* MoVW4 (#164): DFT-r2SCAN per-atom electron population of the occupied V(3d) states 3.8, mean energy of the filled vanadium 3d states measured from the Fermi level -1.94 eV, per-atom electron population of the occupied W(5d) states 4.9, mean energy of the filled tungsten 5d states measured from the Fermi level -2.91 eV, per-atom electron population of the occupied Mo(4d) states 5.3, mean energy of the filled molybdenum 4d states measured from the Fermi level -2.85 eV